[r²SCAN ΔSCF on r²SCAN+rVV10 geometries] bare In0.5Ga0.5As(110), S atom (bonded to H and C, and to Ga of the surface) of intact adsorbed EtSH, coverage 0.69 per nm² (remark: not checked against measurements; the alloy is an ordered stand-in): core-level S 2p3/2 binding-energy shift (relative to S bonded to H and C in gaseous EtSH) = -0.70 eV, initial-state part of the S 2p3/2 shift (relative to S bonded to H and C in gaseous EtSH) = 1.82 eV, final-state (screening) part of the S 2p3/2 shift (relative to S bonded to H and C in gaseous EtSH) = -2.52 eV
[r²SCAN molecular dynamics] bare Ru(0001), one impact of a neutral 25 eV O atom, incident along the normal, aimed at a point 0.1 Å from the highest Ru atom, on a line that passes 0.10 Å from Ru at the top and 1.48 Å from Ru 2.0 Å below the top, slab at 0 K (remark: not checked against measurements; the pseudopotentials make the closest collision's repulsion too high; one trajectory, not a mean): kinetic energy of the reflected O = 13.96 eV, share of its energy that the reflected O keeps = 55.8 %, exit angle of the reflected O (from the normal) = 14 degrees, scattering angle of the reflected O (from its incident direction) = 166 degrees
[CCSD(T)//PBE0-D3(BJ)] gas-phase reaction CuMe → Cu + Me (remark: the program warned about an electronic state): bond dissociation enthalpy at 298 K = 246.7 kJ/mol
[PBE0-D3(BJ)//ωB97X-D3(BJ)] gaseous NiF(iPr-amd), name: (N,N'-diisopropylacetamidinato)fluoronickel (remark: not checked against measurements): vertical ionization energy = 7.70 eV, adiabatic electron affinity = 1.04 eV, anion vertical detachment energy = 1.36 eV
[LAK on r²SCAN geometries] amorphous In-Ga oxide (In:Ga = 1:5), O atom (bonded to 3 Ga; to 2 Ga without the defect; 3.94 Å from the defect) at interstitial H (charge +1; as a hydroxyl; nearest metals Ga at 2.3 Å, Ga at 2.5 Å, Ga at 2.6 Å, Ga at 3.0 Å and Ga at 3.2 Å) (remark: such values missed their lab check; a learned potential made the glass): quadrupole coupling C_Q of ¹⁷O = 5.29 MHz
[r2SCAN] a regular Si-N bond near the interface of nitrided SiO2 on the polar faces of 4H-SiC, 0.3 Å into the amorphous SiO2 from interface 1, the Si face, (0001), of 4H-SiC against nitrided SiO2, total charge 0, reaction: among the atoms of Si-N + HCl, a step that breaks Si-C and Cl-H and forms Si-Cl, Si-C and N-H (remark: one path at one site in one model; a more direct path may be much lower; more than one step, with one saddle converged; the reactants have a lower arrangement; only H's modes are counted; not checked against measurements): zero-point correction to the forward barrier (with hydrogen) = -0.060 eV, zero-point correction to the forward barrier (with deuterium) = -0.043 eV, zero-point correction to the reverse barrier (with hydrogen) = -0.149 eV, zero-point correction to the reverse barrier (with deuterium) = -0.105 eV, zero-point correction to the reaction energy (with hydrogen) = 0.089 eV, zero-point correction to the reaction energy (with deuterium) = 0.063 eV
[HSE06 on r²SCAN+rVV10 geometries] layered hexagonal (held flat) ZnO with Na on 8.33% of the cation sites and In on 8.33% of the cation sites, stress-free, one quasi-random Zn40Na4In4O48 cell (remark: not checked against measurements): energy relative to the wurtzite phase = 83.2 meV per formula unit
[HSE06 on r²SCAN geometries] amorphous Ga-Zn-O with Ga:Zn = 1:1, Zn atom (bonded to 4 O; 3.82 Å from the defect) at an O vacancy holding one H (charge -1; as H on metal; the missing O was bonded to 2 Ga and 1 Zn; nearest metals Zn at 1.7 Å, Ga at 1.7 Å, Ga at 2.1 Å, Zn at 3.4 Å and Ga at 3.5 Å) (remark: such values missed their lab check; a learned potential made the glass; metals trap two of the electrons): quadrupole coupling C_Q of ⁶⁷Zn = 27.3 MHz
[CCSD(T)//ωB97X-D3(BJ)] gas-phase dissociative ionization e⁻ + GeH2(NMe2)2 → GeH(NMe2)2⁺ + H + 2 e⁻ (remark: not checked against measurements): thermochemical threshold energy at 0 K = 9.22 eV
[LDA + Kubo-Greenwood on PBEsol geometries] ditantalum nitride (Ta2N) (P-3m1), W randomly substituted for Ta, 12.1 per 100 lattice sites, or 18% of the Ta sites, atoms at rest, averaged over directions: residual resistivity = 25.7 μΩ cm, residual resistivity per defect concentration = 2.1 μΩ cm per % of sites
[r²SCAN on HSE06 geometries] 4H-SiC (P63mc), F on C's site next to Sc on Si's site, 4H polytype, charge +1, spin 1/2, on the hexagonal site of C and the quasi-cubic site of Si, about Cs symmetry, nucleus: Si with 4 C at 1.87 to 1.90 Å, 2.89 Å from the atom with the most spin: net spin on the atom (in its Voronoi cell) = 0.028 electrons
[BEEF-vdW on rev-vdW-DF2 geometries] bare W(110) substrate, ordered monolayer of C6H6O (R-OH → RO* + ½ H2, R = phenyl), 3.54 molecules per nm², 1 per cell (remark: this kind of calculation missed its lab check; such changes were mostly too negative): change in work function on coating = -1.00 eV